With r2SCAN+rVV10, we obtain for Sb2AsTe (P-3m1, trigonal) a volumetric mass density of 6.39 g/cm³, a signed distance to the hull of all other phases (positive above) of 21 meV/atom, an atomisation energy per atom of 2.83 eV atom⁻¹ and a total density of states (TDOS) at E_F of 0.12 per eV per atom.

With r2SCAN+rVV10, we obtain for Hf2SiSe2 (R-3m, rhombohedral) a volumetric mass density of 8.05 g/cm³, a signed distance to the hull of all other phases (positive above) of 141 meV/atom, an atomisation energy per atom of 5.86 eV atom⁻¹ and a total density of states (TDOS) at E_F of 0.22 per eV per atom.

With r2SCAN+rVV10, we obtain for Ag2CdSnSeS3 (Pc, monoclinic) a volumetric mass density of 5.17 g/cm³, a signed distance to the hull of all other phases (positive above) of 20 meV/atom and an atomisation energy per atom of 3.31 eV atom⁻¹.

Calculations on PmSe (Fm-3m) with r2SCAN+rVV10 yield a volumetric mass density of 7.25 g/cm³, a signed distance to the hull of all other phases (positive above) of -78 meV/atom and a total density of states (TDOS) at E_F of 0.48 per eV per atom.